Simulation summary

compound & functional & remark & result & expt. \\
\hline
interface between Y$_3$Si$_5$ and CdS(0001) & r²SCAN with HSE06 band edges & this method failed a lab check: a barrier's change between two contacts on one III–V crystal; this method failed a lab check: a barrier's change between two nitrides or other such compounds on Si or Ge & electron barrier 0.983 eV; hole barrier 1.18 eV & - \\
Pt(111) on KTaO3(110) (cubic perovskite structure) & r²SCAN+rVV10 with HSE06 band edges & - & electron barrier 0.306 eV & - \\
TiSi$_2$(001) [Cmcm]/tetragonal CdGeAs$_2$(110) stack & r²SCAN+rVV10 with HSE06 band edges & this method failed a lab check: a barrier's change between two metals on one substrate & electron barrier -0.194 eV; hole barrier 0.648 eV & - \\
Ag on InAlAs2(001) & r²SCAN with HSE06 band edges & this method failed a lab check: a barrier's change between two contacts on one III–V crystal; this method failed a lab check: a barrier's change between two nitrides or other such compounds on Si or Ge & electron barrier 0.623 eV; hole barrier 0.737 eV & - \\
ML PdSe$_2$/Ti$_2$CCl$_2$ & r²SCAN+rVV10 with HSE06 band edges & this method failed a lab check: a barrier's change between two contacts, against spectra & electron barrier 0.988 eV; hole barrier 1.26 eV & - \\
P-6m2 WN(10-12) on P-3m1 CaMg2Sb2(0001) & r²SCAN+rVV10 with HSE06 band edges & this method failed a lab check: a barrier's change between two metals on one substrate & electron barrier 0.172 eV; hole barrier 1.00 eV & - \\
interface between Ag and GaAs(100) & r²SCAN with HSE06 band edges & this method failed a lab check: a barrier's change between two contacts on one III–V crystal; this method failed a lab check: a barrier's change between two nitrides or other such compounds on Si or Ge & electron barrier 0.771 eV; hole barrier 0.455 eV & Ag on GaAs: Schottky barrier for electrons = 0.88 eV (300 K, n-type, vacuum-cleaved surface, photoelectric), Schottky barrier for holes = 0.44 eV (300 K, p-type) \\
B2 NdZn(100)/trigonal Ag$_2$BaS$_2$(0001) stack, lattice match 2 & r²SCAN+rVV10 with HSE06 band edges & this method failed a lab check: a barrier's change between two metals on one substrate; 4f levels left out & electron barrier -0.108 eV; hole barrier 2.10 eV & - \\
Pm-3m MgAg(111) on C2/c Y2SiO5(11-1), fit 2 & r²SCAN+rVV10 with HSE06 band edges & this method failed a lab check: a barrier's change between two metals on one substrate & electron barrier 1.59 eV; hole barrier 4.97 eV & - \\
Ir(001) on LaAlO3(10−14) (rhombohedral perovskite structure) & r²SCAN+rVV10 with HSE06 band edges & - & electron barrier 2.27 eV & - \\
orthorhombic Ag$_3$Sn(100)/t-HfO$_2$(101) stack & r²SCAN+rVV10 with HSE06 band edges & this method failed a lab check: a barrier's change between two metals on one substrate & electron barrier 2.36 eV; hole barrier 3.94 eV & - \\
interface between Sr and InGaP$_2$(110) & r²SCAN with HSE06 band edges & this method failed a lab check: a barrier's change between two contacts on one III–V crystal; this method failed a lab check: a barrier's change between two nitrides or other such compounds on Si or Ge & electron barrier 0.654 eV; hole barrier 1.08 eV & - \\